Task: estimate the DFT-r2SCAN result for W at the Σ17 (530)[001] symmetric tilt boundary in bcc Mo (on a Mo site at a distance of 1.9 Å from the grain boundary plane, 1 solute atom per 0.87 nm² of boundary) (remark: this method missed its lab check).
Answer: solute segregation energy, referenced to a substitutional site in bulk Mo (negative values favour segregation) 0.09 eV

Q: What does DFT-r2SCAN give for interfacial F in the Mo(110)/Si$_{3}$N$_{4}$(0001) coincidence interface (beta polymorph of Si$_{3}$N$_{4}$) (A = 1.05 nm² per solute, coincidence lattice of 15:2 surface meshes, azimuthal rotation 19.5°, Si$_{3}$N$_{4}$ strained by 3.6% and 1.5%) (remark: not checked against measurements; an idealized interface, with no sites tried inside the Si3N4; a lower, rearranged form isn't counted)?
A: The segregation energy at the preferred site with respect to the substitutional position in bulk Mo (negative = exothermic) is -4.49 eV.

Task: estimate the RPBE result for Nb at the coincidence-site interface formed by joining Mo(110) to Ru(0001) (area per solute 1.05 nm², surface cell ratio 15:16, relative rotation 24.7°, residual Ru strain 3% / 0.9%) (remark: not checked against measurements; an idealized interface, with no sites tried inside the Ru).
Answer: segregation energy at the preferred site with respect to the substitutional position in bulk Mo (negative = exothermic) -0.11 eV

Task: estimate the DFT-r2SCAN result for Si at the Mo(110)/TiN(001) coincidence interface (solute on an Mo site 1.4 Å from the interface, one per 0.84 nm², 12:10 cell match, 26.2° rotation, TiN strain -1.9% and -4.1%) (remark: not checked against measurements; an idealized interface, with no sites tried inside the TiN).
Answer: solute segregation energy, referenced to a substitutional site in bulk Mo (negative values favour segregation) -0.13 eV

Q: What does DFT-r2SCAN give for interfacial Mn in the Mo(110)/Al$_{2}$O$_{3}$(0001) coincidence interface (alpha polymorph of Al$_{2}$O$_{3}$, Al-terminated) (A = 0.77 nm² per solute, coincidence lattice of 11:4 surface meshes, azimuthal rotation 7.1°, Al$_{2}$O$_{3}$ strained by 2.4% and -3.9%) (remark: not checked against measurements; an idealized interface, with no sites tried inside the Al2O3; the cell's two interfaces act on each other across the thin layer)?
A: The segregation energy at the preferred site with respect to the substitutional position in bulk Mo (negative = exothermic) is -0.89 eV.